First-principles data

At the ωB97X-D3(BJ) level, the gas-phase protonolysis TS for GeH₄ + CH₃CH₂OH → GeH₃OCH₂CH₃ + H₂ (reaction path with 2S+1 = 1) shows a Ge-H distance (breaking bond) of 1.94 angstrom, a breaking-bond Ge-H MBO of 0.48, a H-O distance (breaking bond) of 1.14 angstrom, a breaking-bond H-O MBO of 0.51, a length of the forming Ge–O bond of 2.00 angstrom and a MBO of the forming Ge–O bond of 0.52.

According to B3LYP-D4/C-PCM, the first transition state in the aqueous cleavage of the Ge-H bond of GeH2(SiH3)-H (a cluster model of SiGe) by NH2O⁻ (3 further explicit waters, etchant at 1 mol/L, associative path; at this point: Ge-O forms) has a Ge(central)–H(leaving) bond length of 1.596 angstrom, an imaginary-mode frequency νi (magnitude) of 48 cm⁻¹, a length of the forming Ge–O bond of 2.536 angstrom and a bond angle between the attacking and departing groups of 178 °.